Simulation summary

compound, symmetry, system, functional, remark, result
Al3Sc (scandium trialuminide), Pm-3m, Rh replacing Al (RhAl), r²SCAN + defect scattering theory, not checked against measurements, "residual resistivity increase per at.% of defects, dilute limit 20.1 μΩ cm per at.%"
wurtzite AlN with In replacing Al at the 180° domain wall on (21-30), -, "an IDB* with a kink every 2½ cells, whose step moves those kinks, charge 0, one defect per 82 Å² of wall", r²SCAN+rVV10, -, "shortest In bond length at the most stable site at the domain wall 2.09 angstrom; In Bader charge at the energetically favoured wall site 1.56 e; minimum bond length at In in the domain where the defect is lowest in energy 2.09 angstrom; QB(In), lower-energy domain 1.56 e"